monoclinic Bi4Au2Ba3 in C2/m was studied in r2SCAN+rVV10, where its plasma frequency ω_p equals 2.27 eV, its rms electron group velocity at E_F equals 4.46 ×10⁵ m/s, its λ × ρ_0 equals 45.5 ×10⁻¹⁶ Ω m², its minimum plasma energy ħω_p equals 0.99 eV, its ω_p,max equals 3.02 eV and its best-axis ρλ equals 27.3 ×10⁻¹⁶ Ω m².
monoclinic HgAsP in Cm was studied in r2SCAN+rVV10, where its absorptive part of the interband relative permittivity at 0.5 eV equals 0.01, its absorptive part of the interband relative permittivity at 0.75 eV equals 1.8, its absorptive part of the interband relative permittivity at 1 eV equals 9.3, its absorptive part of the interband relative permittivity at 1.25 eV equals 10, its absorptive part of the interband relative permittivity at 1.5 eV equals 9.9 and its absorptive part of the interband relative permittivity at 2 eV equals 10.